trigonal Ti6O(10-10)/rhombohedral RhF3(01-12) / r²SCAN+rVV10 with HSE06 band edges (remark: this method failed a lab check: a barrier's change between two metals on one substrate) / electron barrier: 0.51 eV / hole barrier: 2.69 eV
Lu3Si5/GaAs(001) Schottky junction / r²SCAN with HSE06 band edges (remark: this method failed a lab check: a barrier's change between two contacts on one III–V crystal; this method failed a lab check: a barrier's change between two nitrides or other such compounds on Si or Ge) / electron barrier: 0.54 eV / hole barrier: 0.69 eV